Computed values

non-crystalline In20.2Sn16.5O63.3 / r2SCAN+rVV10 (remark: a learned potential made the glass; this method failed its lab check; its conductivities tend to be low) / 100 K thermal conductivity by the Allen-Feldman (AF) method: 0.439 W/m·K / 150 K thermal conductivity by the Allen-Feldman (AF) method: 0.578 W/m·K / 200 K thermal conductivity by the Allen-Feldman (AF) method: 0.675 W/m·K / 250 K thermal conductivity by the Allen-Feldman (AF) method: 0.743 W/m·K / 400 K thermal conductivity by the Allen-Feldman (AF) method: 0.849 W/m·K / 500 K thermal conductivity by the Allen-Feldman (AF) method: 0.881 W/m·K
non-crystalline GeSbSe (atomic ratio Ge:Sb:Se = 30:37:33) / r2SCAN+rVV10 (remark: a learned potential made the glass; this method failed its lab check; its conductivities tend to be low) / 600 K thermal conductivity by the Allen-Feldman (AF) method: 0.169 W/m·K